Computed values

PBEsol on rescaled r2SCAN geometries gives a freestanding 0.8 nm thick membrane with (110) surface orientation, made of TiSi2 (Cmcm, no. 63) (14 atomic layers, symmetric Si termination, as-cut d12 = 0.40 Å to the subsurface Si layer, T = 300 K, I ∥ [001]) (remark: not checked against measurements) a width-normalized ballistic conductance of 4.74 G₀/nm, a ballistic electrical conductance divided by cross-section area of 0.464 ×10¹⁵ S/m², a conductance per unit cross section relative to bulk in the ballistic limit of 1.21 and a bulk-normalized conductivity (CRTA, same τ as bulk) of 0.717.
PBEsol + non-self-consistent spin-orbit coupling on rescaled r2SCAN geometries predicts that a freestanding 1.22 nm thick membrane with (100) surface orientation, made of PtAl (P2_13, no. 198) (10 atomic layers, Al/Pt termination on both surfaces, each cut 0.92 Å above the next Al/Pt layer, ordered Cl adlayer on the top surface at 4.2 atoms/nm², T = 300 K, transport along the lower-conductance in-plane <100> direction) (remark: not checked against measurements) has a width-normalized ballistic conductance of 3.70 G₀/nm, a ballistic electrical conductance divided by cross-section area of 0.236 ×10¹⁵ S/m², a conductance per unit cross section relative to bulk in the ballistic limit of 1.19, a bulk-normalized conductivity (CRTA, same τ as bulk) of 1.06 and a ballistic conductance relative to the clean film along the same crystal direction of 0.825.
PBEsol on rescaled r2SCAN geometries predicts that a freestanding 0.7 nm thick membrane with (001) surface orientation, made of Pt2Si (I4/mmm, no. 139) (thickness 5 atomic layers, two Si-terminated surfaces, T = 300 K, I ∥ [010]) (remark: not checked against measurements) has a Sharvin conductance per width GSh/W at a Fermi-level offset of -0.2 eV of 4.66 G₀/nm, a Sharvin conductance per width GSh/W at a Fermi-level offset of -0.1 eV of 6.19 G₀/nm, a Sharvin conductance per width GSh/W at a Fermi-level offset of +0.1 eV of 5.65 G₀/nm and a Sharvin conductance per width GSh/W at a Fermi-level offset of +0.2 eV of 5.51 G₀/nm.
RPBE on rescaled r2SCAN geometries gives a freestanding 3.11 nm thick membrane with (111) surface orientation, made of Ir (Fm-3m, no. 225) (14 atomic layers thick, top surface covered by an ordered nitrogen overlayer at 7.8 atoms nm⁻², T = 300 K, current ∥ [10-1]) (remark: not checked against measurements) a Sharvin conductance per width GSh/W at a Fermi-level offset of -0.2 eV of 58.3 G₀/nm, a Sharvin conductance per width GSh/W at a Fermi-level offset of -0.1 eV of 59.2 G₀/nm, a Sharvin conductance per width GSh/W at a Fermi-level offset of +0.1 eV of 57.0 G₀/nm and a Sharvin conductance per width GSh/W at a Fermi-level offset of +0.2 eV of 56.8 G₀/nm.
r2SCAN gives a freestanding 0.64 nm thick membrane with (111) surface orientation, made of Nb3Al (Pm-3n, no. 223) (thickness 9 atomic layers, two Al-terminated surfaces, T = 300 K, I ∥ [10-1]) (remark: not checked against measurements) a width-normalized ballistic conductance of 3.41 G₀/nm, a ballistic electrical conductance divided by cross-section area of 0.414 ×10¹⁵ S/m², a conductance per unit cross section relative to bulk in the ballistic limit of 0.414 and a bulk-normalized conductivity (CRTA, same τ as bulk) of 0.340.
PBEsol on rescaled r2SCAN geometries predicts that a free-standing 0.23 nm thick (112) film of Al3Hf (I4/mmm) (D022 structure, 1 atomic layer, 300 K, current along [1-10]) (remark: not checked against measurements; the relaxation wasn't fully converged; functionals differ widely on its moments) has a width-normalized ballistic conductance of 1.33 G₀/nm, a ballistic electrical conductance divided by cross-section area of 0.439 ×10¹⁵ S/m², a conductance per unit cross section relative to bulk in the ballistic limit of 0.950 and a bulk-normalized conductivity (CRTA, same τ as bulk) of 0.418.
r2SCAN gives a freestanding 2.34 nm thick membrane with (110) surface orientation, made of AuAl2 (Fm-3m, no. 225) (11-atomic-layer film with current flowing along [001] at 300 K) (remark: not checked against measurements) a width-normalized ballistic conductance of 16.1 G₀/nm, a ballistic electrical conductance divided by cross-section area of 0.536 ×10¹⁵ S/m², a conductance per unit cross section relative to bulk in the ballistic limit of 0.730 and a bulk-normalized conductivity (CRTA, same τ as bulk) of 0.498.
PBEsol on rescaled r2SCAN geometries predicts that a freestanding 1.17 nm thick membrane with (10-10) surface orientation, made of Ru (P6_3/mmc, no. 194) (atomic layers: 10, termination: Ru on both faces, cut 0.78 Å above the adjacent layer, top-face adsorbate: ordered H, 8.7 at./nm², temperature: 300 K, transport direction: [1-210]) (remark: not checked against measurements; functionals differ widely on its moments) has a Sharvin conductance per width GSh/W at a Fermi-level offset of -0.2 eV of 19.6 G₀/nm, a Sharvin conductance per width GSh/W at a Fermi-level offset of -0.1 eV of 19.9 G₀/nm, a Sharvin conductance per width GSh/W at a Fermi-level offset of +0.1 eV of 19.4 G₀/nm and a Sharvin conductance per width GSh/W at a Fermi-level offset of +0.2 eV of 19.5 G₀/nm.
RPBE on rescaled r2SCAN geometries predicts that a free-standing 1.17 nm thick (001) film of TaAs (I41md) (8 atomic layers, unlike faces with the top one Ta-terminated, with 8.4 O atoms/nm² adsorbed in an ordered layer on the top face, 300 K, current along the less conductive in-plane <100> axis) (remark: not checked against measurements) has a Sharvin conductance per width GSh/W at a Fermi-level offset of -0.2 eV of 6.40 G₀/nm, a Sharvin conductance per width GSh/W at a Fermi-level offset of -0.1 eV of 5.46 G₀/nm, a Sharvin conductance per width GSh/W at a Fermi-level offset of +0.1 eV of 3.60 G₀/nm and a Sharvin conductance per width GSh/W at a Fermi-level offset of +0.2 eV of 3.53 G₀/nm.
RPBE on rescaled r2SCAN geometries predicts that a freestanding 1.14 nm thick membrane with (001) surface orientation, made of TaP (I4_1md, no. 109) (8 atomic layers thick, inequivalent surfaces, Ta-terminated top covered by an ordered fluorine overlayer at 9 atoms nm⁻², T = 300 K, current ∥ the more conductive in-plane ⟨100⟩ axis) (remark: not checked against measurements) has a width-normalized ballistic conductance of 6.92 G₀/nm, a ballistic electrical conductance divided by cross-section area of 0.467 ×10¹⁵ S/m², a conductance per unit cross section relative to bulk in the ballistic limit of 9.26 and a bulk-normalized conductivity (CRTA, same τ as bulk) of 8.10.
PBEsol on rescaled r2SCAN geometries predicts that a free-standing 0.2 nm thick (11-20) film of Ni2Al3 (P-3m1) (1 atomic layer, 300 K, current along [0001]) (remark: not checked against measurements) has a width-normalized ballistic conductance of 3.78 G₀/nm, a ballistic electrical conductance divided by cross-section area of 1.46 ×10¹⁵ S/m², a conductance per unit cross section relative to bulk in the ballistic limit of 3.17 and a bulk-normalized conductivity (CRTA, same τ as bulk) of 2.61.
PBEsol on rescaled r2SCAN geometries gives a freestanding 2.29 nm thick membrane with (110) surface orientation, made of OsSi (Pm-3m, no. 221) (11-atomic-layer film with current flowing along [001] at 300 K) (remark: not checked against measurements) a Sharvin conductance per width GSh/W at a Fermi-level offset of -0.2 eV of 20.1 G₀/nm, a Sharvin conductance per width GSh/W at a Fermi-level offset of -0.1 eV of 18.7 G₀/nm, a Sharvin conductance per width GSh/W at a Fermi-level offset of +0.1 eV of 16.2 G₀/nm and a Sharvin conductance per width GSh/W at a Fermi-level offset of +0.2 eV of 16.7 G₀/nm.
r2SCAN gives a free-standing 1.67 nm thick (100) film of PtAl2 (Fm-3m) (11 atomic layers, both faces Al-terminated, 300 K, current along [001]) (remark: not checked against measurements) a Sharvin conductance per width GSh/W at a Fermi-level offset of -0.2 eV of 17.3 G₀/nm, a Sharvin conductance per width GSh/W at a Fermi-level offset of -0.1 eV of 17.0 G₀/nm, a Sharvin conductance per width GSh/W at a Fermi-level offset of +0.1 eV of 16.7 G₀/nm and a Sharvin conductance per width GSh/W at a Fermi-level offset of +0.2 eV of 16.4 G₀/nm.
RPBE on rescaled r2SCAN geometries predicts that a free-standing 1.22 nm thick (101) film of Al3Zr (I4/mmm) (D023 structure, 25 atomic layers, both faces Al-terminated and cut 0.49 Å above the next Al layer, 300 K, current along [1-1-1]) (remark: not checked against measurements) has a Sharvin conductance per width GSh/W at a Fermi-level offset of -0.2 eV of 4.41 G₀/nm, a Sharvin conductance per width GSh/W at a Fermi-level offset of -0.1 eV of 4.63 G₀/nm, a Sharvin conductance per width GSh/W at a Fermi-level offset of +0.1 eV of 4.05 G₀/nm and a Sharvin conductance per width GSh/W at a Fermi-level offset of +0.2 eV of 3.93 G₀/nm.
PBEsol + non-self-consistent spin-orbit coupling on rescaled r2SCAN geometries gives a freestanding 0.66 nm thick membrane with (112) surface orientation, made of NbP (I4_1md, no. 109) (asymmetric slab of 6 atomic layers, ordered O adlayer of 3.4 atoms/nm² on the Nb-terminated top surface, T = 300 K, transport along [1-10]) (remark: not checked against measurements) a Sharvin conductance per width GSh/W at a Fermi-level offset of -0.2 eV of 1.96 G₀/nm, a Sharvin conductance per width GSh/W at a Fermi-level offset of -0.1 eV of 1.92 G₀/nm, a Sharvin conductance per width GSh/W at a Fermi-level offset of +0.1 eV of 2.07 G₀/nm and a Sharvin conductance per width GSh/W at a Fermi-level offset of +0.2 eV of 2.68 G₀/nm.
RPBE on rescaled r2SCAN geometries gives a freestanding 0.17 nm thick membrane with (010) surface orientation, made of PdSi (Pnma, no. 62) (conduction along [100] at 300 K, thickness of 1 atomic plane) (remark: not checked against measurements; as cut, the layer is separate chains rather than a bonded sheet; partly reconstructed from the ideal cut) a Sharvin conductance per width GSh/W at a Fermi-level offset of -0.2 eV of 2.46 G₀/nm, a Sharvin conductance per width GSh/W at a Fermi-level offset of -0.1 eV of 2.10 G₀/nm, a Sharvin conductance per width GSh/W at a Fermi-level offset of +0.1 eV of 1.15 G₀/nm and a Sharvin conductance per width GSh/W at a Fermi-level offset of +0.2 eV of 1.19 G₀/nm.
r2SCAN gives a freestanding 3.08 nm thick membrane with (100) surface orientation, made of TaN (Fm-3m, no. 225) (14-atomic-layer film with current flowing along [011] at 300 K) (remark: not checked against measurements; partly reconstructed from the ideal cut) a Sharvin conductance per width GSh/W at a Fermi-level offset of -0.2 eV of 55.9 G₀/nm, a Sharvin conductance per width GSh/W at a Fermi-level offset of -0.1 eV of 57.9 G₀/nm, a Sharvin conductance per width GSh/W at a Fermi-level offset of +0.1 eV of 59.2 G₀/nm and a Sharvin conductance per width GSh/W at a Fermi-level offset of +0.2 eV of 58.7 G₀/nm.
RPBE on rescaled r2SCAN geometries gives a freestanding 1.86 nm thick membrane with (101) surface orientation, made of Ru2Al3 (I4/mmm, no. 139) (31 atomic layers, symmetric Al termination, as-cut d12 = 0.58 Å to the subsurface Al layer, T = 300 K, I ∥ [1-1-1]) (remark: not checked against measurements) a Sharvin conductance per width GSh/W at a Fermi-level offset of -0.2 eV of 5.96 G₀/nm, a Sharvin conductance per width GSh/W at a Fermi-level offset of -0.1 eV of 7.07 G₀/nm, a Sharvin conductance per width GSh/W at a Fermi-level offset of +0.1 eV of 5.87 G₀/nm and a Sharvin conductance per width GSh/W at a Fermi-level offset of +0.2 eV of 4.89 G₀/nm.
PBEsol on rescaled r2SCAN geometries predicts that a freestanding 3.06 nm thick membrane with (11-20) surface orientation, made of WC (P-6m2, no. 187) (21-atomic-layer film with current flowing along [1-100] at 300 K) (remark: not checked against measurements; functionals differ widely on its moments) has a Sharvin conductance per width GSh/W at a Fermi-level offset of -0.2 eV of 13.7 G₀/nm, a Sharvin conductance per width GSh/W at a Fermi-level offset of -0.1 eV of 12.3 G₀/nm, a Sharvin conductance per width GSh/W at a Fermi-level offset of +0.1 eV of 11.5 G₀/nm and a Sharvin conductance per width GSh/W at a Fermi-level offset of +0.2 eV of 10.6 G₀/nm.
RPBE on rescaled r2SCAN geometries predicts that a freestanding 1.85 nm thick membrane with (111) surface orientation, made of TiAl (P4/mmm, no. 123) (8-atomic-layer film at 300 K, current flow parallel to [11-2], indexed in the four-atom cell setting) (remark: not checked against measurements; a lower magnetic state may have been missed; functionals differ widely on its moments) has a Sharvin conductance per width GSh/W at a Fermi-level offset of -0.2 eV of 12.1 G₀/nm, a Sharvin conductance per width GSh/W at a Fermi-level offset of -0.1 eV of 12.0 G₀/nm, a Sharvin conductance per width GSh/W at a Fermi-level offset of +0.1 eV of 10.8 G₀/nm and a Sharvin conductance per width GSh/W at a Fermi-level offset of +0.2 eV of 11.3 G₀/nm.
PBEsol on rescaled r2SCAN geometries gives a freestanding 0.2 nm thick membrane with (11-20) surface orientation, made of Cu2Al3 (P-3m1, no. 164) (conduction along [1-100] at 300 K, thickness of 1 atomic plane) (remark: not checked against measurements) a Sharvin conductance per width GSh/W at a Fermi-level offset of -0.2 eV of 3.06 G₀/nm, a Sharvin conductance per width GSh/W at a Fermi-level offset of -0.1 eV of 2.81 G₀/nm, a Sharvin conductance per width GSh/W at a Fermi-level offset of +0.1 eV of 2.37 G₀/nm and a Sharvin conductance per width GSh/W at a Fermi-level offset of +0.2 eV of 1.94 G₀/nm.
RPBE on rescaled r2SCAN geometries gives a free-standing 0.71 nm thick (111) film of Ag (Fm-3m) (3 atomic layers, with 6.9 H atoms/nm² adsorbed in an ordered layer on the top face, 300 K, current along [1-21]) (remark: not checked against measurements) a Sharvin conductance per width GSh/W at a Fermi-level offset of -0.2 eV of 5.58 G₀/nm, a Sharvin conductance per width GSh/W at a Fermi-level offset of -0.1 eV of 5.46 G₀/nm, a Sharvin conductance per width GSh/W at a Fermi-level offset of +0.1 eV of 5.63 G₀/nm and a Sharvin conductance per width GSh/W at a Fermi-level offset of +0.2 eV of 6.36 G₀/nm.
PBEsol + non-self-consistent spin-orbit coupling on rescaled r2SCAN geometries predicts that a freestanding 1.48 nm thick membrane with (11-20) surface orientation, made of Pd2Al3 (P-3m1, no. 164) (7-atomic-layer film with current flowing along [0001] at 300 K) (remark: not checked against measurements) has a Sharvin conductance per width GSh/W at a Fermi-level offset of -0.2 eV of 9.92 G₀/nm, a Sharvin conductance per width GSh/W at a Fermi-level offset of -0.1 eV of 9.85 G₀/nm, a Sharvin conductance per width GSh/W at a Fermi-level offset of +0.1 eV of 9.42 G₀/nm and a Sharvin conductance per width GSh/W at a Fermi-level offset of +0.2 eV of 9.16 G₀/nm.
PBEsol on rescaled r2SCAN geometries predicts that a freestanding 0.45 nm thick membrane with (100) surface orientation, made of OsAl (Pm-3m, no. 221) (thickness 3 atomic layers, two Al-terminated surfaces, T = 300 K, I ∥ [011]) (remark: not checked against measurements; the relaxation wasn't fully converged) has a width-normalized ballistic conductance of 3.23 G₀/nm, a ballistic electrical conductance divided by cross-section area of 0.557 ×10¹⁵ S/m², a conductance per unit cross section relative to bulk in the ballistic limit of 0.407, a bulk-normalized conductivity (CRTA, same τ as bulk) of 0.308 and a percentage of ballistic conductance carried by majority-spin electrons of 72 %.